We ran phonons at Γ and the response to a field (r2SCAN) on marcasite-type ruthenium ditelluride (Pnnm, orthorhombic) (temperature: 900, bands: hse06, carriers: electrons, doping: 19) and found that its εs (AMSET input) is 24.0 and its effective polar optical phonon energy is 29 meV.
When NbFeSb (niobium iron antimonide) (F4̄3m, cubic) is calculated with phonons at Γ and the response to a field (r2SCAN), the εs (AMSET input) is 40.9 and the effective polar optical phonon energy is 44 meV.
When InSbS (C2/m, monoclinic) is calculated with phonons at Γ and the response to a field (r2SCAN+rVV10), the εs (AMSET input) is 11.1 and the effective polar optical phonon energy is 31 meV.
We ran phonons at Γ and the response to a field (r2SCAN+rVV10) on ordered Ge₁.₅Si₀.₅Te₃ (P1, triclinic) and found that its εs (AMSET input) is 10.8 and its effective polar optical phonon energy is 16 meV.
When AgCuSc₂Te₄ (P3m1, trigonal) (temperature: 900, bands: hse06, carriers: electrons, doping: 19) is calculated with phonons at Γ and the response to a field (r2SCAN), the εs (AMSET input) is 18.8 and the effective polar optical phonon energy is 26 meV.
When TlCuO (I-4m2) (temperature: 600, bands: hse06, carriers: electrons, doping: 19) is calculated with phonons at Γ and the response to a field (r2SCAN+U), the εs (AMSET input) is 13.5 and the effective polar optical phonon energy is 22 meV.
When AgAlSi2As4 (I-4) (temperature: 600, bands: hse06, carriers: electrons, doping: 19) is calculated with phonons at Γ and the response to a field (r2SCAN), the εs (AMSET input) is 13.7 and the effective polar optical phonon energy is 41 meV.
When Zr₇I₆Br₈ (R3, rhombohedral) (temperature: 900, bands: hse06, carriers: holes, doping: 19) is calculated with phonons at Γ and the response to a field (r2SCAN), the εs (AMSET input) is 9.8 and the effective polar optical phonon energy is 28 meV.
We ran phonons at Γ and the response to a field (r2SCAN+rVV10) on Ag2MgGeTe4 (I-42m) (temperature: 300, bands: hse06, carriers: holes, doping: 19) and found that its εs (AMSET input) is 12.2 and its effective polar optical phonon energy is 22 meV.
We ran phonons at Γ and the response to a field (r2SCAN) on stannite Cu2CdSiTe4 (I-42m) (temperature: 900, bands: hse06, carriers: electrons, doping: 19) and found that its εs (AMSET input) is 12.7 and its effective polar optical phonon energy is 19 meV.
When BaCu₂TiTe₄ (P3₁21, trigonal) (temperature: 600, bands: hse06, carriers: electrons, doping: 19) is calculated with phonons at Γ and the response to a field (r2SCAN), the εs (AMSET input) is 15.1 and the effective polar optical phonon energy is 15 meV.
We ran phonons at Γ and the response to a field (r2SCAN) on Y₃Au₃Sb₄ (I4̄3d, cubic) (temperature: 300, bands: hse06, carriers: electrons, doping: 19) and found that its εs (AMSET input) is 30.9 and its effective polar optical phonon energy is 14 meV.
We ran phonons at Γ and the response to a field (r2SCAN+rVV10) on CuCdAuSiTe₄ (Pc, monoclinic) and found that its εs (AMSET input) is 13.6.
When In₂Te₃S₂ (C2/m, monoclinic) (temperature: 300, bands: hse06, carriers: electrons, doping: 19) is calculated with phonons at Γ and the response to a field (r2SCAN+rVV10), the εs (AMSET input) is 24.6 and the effective polar optical phonon energy is 21 meV.
When MgNb₄O₁₀ (P1, triclinic) is calculated with phonons at Γ and the response to a field (r2SCAN), the εs (AMSET input) is 28.7 and the effective polar optical phonon energy is 69 meV.
When Li₃Zr₄Ni₄In₃Sn (R3m, rhombohedral) (temperature: 300, bands: hse06, carriers: electrons, doping: 19) is calculated with phonons at Γ and the response to a field (r2SCAN), the εs (AMSET input) is 31.3 and the effective polar optical phonon energy is 28 meV.
We ran phonons at Γ and the response to a field (r2SCAN) on marcasite-type osmium ditelluride (temperature: 300, bands: hse06, carriers: electrons, doping: 19) and found that its εs (AMSET input) is 23.3 and its effective polar optical phonon energy is 26 meV.
We ran phonons at Γ and the response to a field (r2SCAN) on Na₃HTe (Pnma, orthorhombic) and found that its εs (AMSET input) is 10.9 and its effective polar optical phonon energy is 34 meV.
When YBi₃Te₆ (R3̄m, rhombohedral) (temperature: 900, bands: hse06, carriers: holes, doping: 19) is calculated with phonons at Γ and the response to a field (r2SCAN+rVV10), the εs (AMSET input) is 36.5 and the effective polar optical phonon energy is 15 meV.
When PbPtS₃ (Pnma, orthorhombic) (temperature: 600, bands: hse06, carriers: electrons, doping: 19) is calculated with phonons at Γ and the response to a field (r2SCAN+rVV10), the εs (AMSET input) is 26.9 and the effective polar optical phonon energy is 14 meV.
We ran phonons at Γ and the response to a field (r2SCAN+rVV10) on BiSiSe₃ (R3̄, rhombohedral) (temperature: 600, bands: hse06, carriers: electrons, doping: 19) and found that its εs (AMSET input) is 21.6 and its effective polar optical phonon energy is 20 meV.
When RbBaYWO₆ (P4₂/mmc, tetragonal) is calculated with phonons at Γ and the response to a field (r2SCAN), the εs (AMSET input) is 35.5 and the effective polar optical phonon energy is 67 meV.
We ran phonons at Γ and the response to a field (r2SCAN+rVV10) on Ba₂ZnSe₃ (Pnma, orthorhombic) (temperature: 300, bands: hse06, carriers: holes, doping: 19) and found that its εs (AMSET input) is 12.3 and its effective polar optical phonon energy is 22 meV.
When YGeSbTe₄ (P2₁/m, monoclinic) is calculated with phonons at Γ and the response to a field (r2SCAN), the εs (AMSET input) is 27.2 and the effective polar optical phonon energy is 15 meV.
When InS (indium monosulfide) (P6₃/mmc, hexagonal) (temperature: 900, bands: hse06, carriers: holes, doping: 19) is calculated with phonons at Γ and the response to a field (r2SCAN), the εs (AMSET input) is 8.2 and the effective polar optical phonon energy is 38 meV.
We ran phonons at Γ and the response to a field (r2SCAN) on ordered Sn₀.₅Ge₀.₅Se (Cm, monoclinic) (temperature: 900, bands: hse06, carriers: holes, doping: 19) and found that its εs (AMSET input) is 53.5 and its effective polar optical phonon energy is 20 meV.
When K₃WN₃ (Cmcm, orthorhombic) (temperature: 600, bands: hse06, carriers: holes, doping: 19) is calculated with phonons at Γ and the response to a field (r2SCAN), the εs (AMSET input) is 10.0 and the effective polar optical phonon energy is 38 meV.
When ordered SnAs₀.₂₅P₀.₇₅ (R3̄, rhombohedral) (temperature: 600, bands: hse06, carriers: holes, doping: 19) is calculated with phonons at Γ and the response to a field (r2SCAN+rVV10), the εs (AMSET input) is 17.0 and the effective polar optical phonon energy is 19 meV.
When SbSiTe₃ (R3̄, rhombohedral) (temperature: 600, bands: hse06, carriers: electrons, doping: 19) is calculated with phonons at Γ and the response to a field (r2SCAN+rVV10), the εs (AMSET input) is 33.4 and the effective polar optical phonon energy is 17 meV.
When InO (indium monoxide) (I4/mmm, tetragonal) is calculated with phonons at Γ and the response to a field (r2SCAN), the εs (AMSET input) is 10.2 and the effective polar optical phonon energy is 63 meV.
When half-Heusler yttrium platinum antimonide (temperature: 300, bands: hse06, carriers: holes, doping: 19) is calculated with phonons at Γ and the response to a field (r2SCAN), the εs (AMSET input) is 19.3 and the effective polar optical phonon energy is 19 meV.
When AlSiP₃ (Pnma, orthorhombic) (temperature: 600, bands: hse06, carriers: electrons, doping: 19) is calculated with phonons at Γ and the response to a field (r2SCAN), the εs (AMSET input) is 17.4 and the effective polar optical phonon energy is 42 meV.